Simulation summary

Crystal & Symmetry & System & Theory & Remark & Result \\
\hline
Ta3Zr2Si4 & No. 14 & neutral silicon vacancy defect (next to 1 Si, 5 Ta and 3 Zr), 36-site supercell, all Δμ = 0 relative to the elemental phases & SevenNet-l3i5 (machine-learned potential) & - & defect formation enthalpy ΔH_f 2.60 eV \\
NbPd2 & I4/mmm & (110) surface, 4.7 Å film & SCAN+rVV10 & doubtful: it includes the strain energy of another functional's geometry & surface formation energy 2.05 J/m2 \\
CoIrGe2 & No. 123 & (110) facet, t_film = 6.2 Å & vdW-DF2 & - & work function 5.02 eV \\
Si5C & No. 10 & gallium-for-silicon substitution (site 3 of 5), 1/20 substitution & r²SCAN & - & near-Fermi-level density of states (DOS, window half-width ≈ 0.4 eV) 0.146 states/eV per atom \\
Ti3HfSi4 & No. 26 & - & mBEEF & doubtful: it includes the strain energy of another functional's geometry & E_f -0.71 eV per atom \\
InSbSeTe2 & No. 166 & - & r2SCAN+D3(BJ) & - & E_f -0.32 eV per atom \\
AlGa3Zn3 & No. 148 & neutral zinc-on-gallium antisite defect, 28-site supercell, all Δμ = 0 relative to the elemental phases & r²SCAN & - & defect formation enthalpy ΔH_f 0.02 eV \\
Ge2Si5C & No. 8 & (010) facet, t_film = 5.5 Å & HSEsol & doubtful: the cells may differ in a second way, such as a distortion that only some of them made, so their differences needn't come from the stated change & theoretical min. direct gap 0.474 eV \\
Ni7Ti5 & No. 164 & (10-10) facet, t_film = 4.1 Å & HSE & - & work function 4.10 eV \\
MgP2H10O10 & No. 2 & tellurium-for-phosphorus substitution, 1/4 substitution & optB88-vdW & doubtful: it includes the strain energy of another functional's geometry & substitutional energy 5.27 eV \\
CeC2 & - & (110) film, about 10 Å thick, with La for the outermost Ce & HSE & - & work function 2.39 eV \\
Al4In3P2As5 & No. 1 & silicon-for-phosphorus substitution (site 2 of 2), 1/4 substitution & r²SCAN & - & a 4.074 angstrom; unit cell dimension b 9.238 angstrom; cell length c 10.09 angstrom; mean dopant–neighbour distance over the 4 closest atoms 2.528 angstrom; atomic volume change ΔΩ/Ω_0 0.637 % \\
CuSO4 & - & neutral Cu vacancy in a sheet, 24-atom cell & GGA-PBEsol & - & theoretical width of the largest electronic gap close to E_F 4.108 eV; theoretical energy separation between the highest filled and lowest empty states 0.390 eV \\
CsSrBiBr6 & P312 & - & DD-r2SCANH & - & theoretical width of the largest electronic gap close to E_F 6.088 eV; theoretical energy separation between the highest filled and lowest empty states 6.088 eV \\
Sn2Ag2Au3 & No. 12 & (110) facet, t_film = 7.6 Å & WC & doubtful: the cells may differ in a second way, such as a distortion that only some of them made, so their differences needn't come from the stated change & near-Fermi-level density of states (DOS, window half-width ≈ 0.2 eV) 0.314 states/eV per atom \\
Al3Co2Fe7 & No. 71 & - & GGA-PBEsol & - & E_f -0.17 eV per atom \\
Al7ZnBa2 & No. 115 & neutral native aluminum interstitial, 40-site supercell, all Δμ = 0 relative to the elemental phases & r2SCAN+SOC & doubtful: it includes the strain energy of another functional's geometry & defect formation enthalpy ΔH_f 1.32 eV \\
InPdPtY & No. 216 & (110) facet, t_film = 11.8 Å & HSEsol & - & near-Fermi-level density of states (DOS, window half-width ≈ 0.2 eV) 0.450 states/eV per atom \\
barium metasilicate & No. 19 & tin-for-silicon substitution, 1/8 substitution & HSE & - & substitutional energy 5.40 eV \\
CdRb2K2P2 & No. 160 & - & PET-OMat-S (machine-learned potential) & - & G_VRH 6.62 GPa; polycrystalline Young's modulus (Hill) 17.26 GPa; maximum phonon frequency at Γ (simulation cell) 324.6 cm⁻¹; enthalpy of mixing ΔH_mix from the R-3m end members Rb4CdP2 and K4CdP2 6.691 meV per atom; ν (Hill average) 0.304; longitudinal wave velocity of the polycrystalline aggregate 3.032 km/s \\
Al2GaInP4 & No. 121 & neutral phosphorus vacancy defect, 40-site supercell, all Δμ = 0 relative to the elemental phases & AM05 & doubtful: it includes the strain energy of another functional's geometry & defect formation enthalpy ΔH_f 3.59 eV \\
Ti2Zr2Se5Te3 & No. 1 & bismuth-for-tellurium substitution (site 2 of 3), 1/9 substitution & rVV10 & - & a 6.543 angstrom; unit cell dimension b 7.484 angstrom; cell length c 7.481 angstrom; mean dopant–neighbour distance over the 3 closest atoms 3.134 angstrom; atomic volume change ΔΩ/Ω_0 -0.050 % \\
Rb5H3Cl2 & No. 12 & (010) facet, t_film = 6.5 Å & HSE & doubtful: the cells may differ in a second way, such as a distortion that only some of them made, so their differences needn't come from the stated change & surface formation energy 0.23 J/m2 \\
AlRuTi6C4 & No. 187 & - & HSE12s & - & near-Fermi-level density of states (DOS, window half-width ≈ 0.4 eV) 0.304 states/eV per atom \\